Simulation summary

crystal  space group  system  functional  result  experiment
Ti2Rh5Cu2Al5  No. 99  -  DFT-PBE  DOS within ~0.4 eV of EF 0.487 states/eV per atom; spin polarization near the Fermi level 3.84 %  -
rhombohedral WS2  -  two-dimensional structure, 1 layer  HSE03  theoretical minimum vertical band gap 2.276 eV  bulk WS2 (3R, R3m): smallest direct gap 2.06 eV (77 K, A exciton transition energy, exciton binding not added)
CuMgZnGaS4  No. 82  -  DFT-PBEsol  cell volume per atom 19.5 Å3/atom  -
2H-SiC  No. 186  (10-10) surface, 13.3 Å film, hydrogen-capped  DFT (LDA)  theoretical minimum vertical band gap 2.859 eV  bulk SiC (3C, F-43m): smallest direct gap 6.0 eV (298 K)
Ag  No. 166  (11-20) surface, 7.1 Å film  DFT (r2SCAN)  surface energy 1.05 J/m²  Ag (Fm-3m): mean surface energy 1.14 J/m²
IrNiSi2  -  (010) film, about 12 Å thick (on the ordered crystal's own axes), with Co for the outermost Ir  r2SCAN+rVV10  E_vac − EF 4.58 eV  -
AlPb2NbO6  No. 25  -  MACE-MPA-0 (machine-learned potential)  cell volume per atom 13.0 Å3/atom  -
Ag2GaAlS4  No. 82  neutral point defect Ag(S), 32-atom cell, from the pure elements  DFT-PBEsol  formation enthalpy 3.58 eV  -